First-principles data

| crystal | symmetry | case | method | N(E) within ~0.2 eV of E_F [states/eV per atom] |
|---|---|---|---|---|
| CsAgF5 (cesium silver fluoride) | C2/m | on the lattice of FrAgF5 | PBEsol | 0.074 |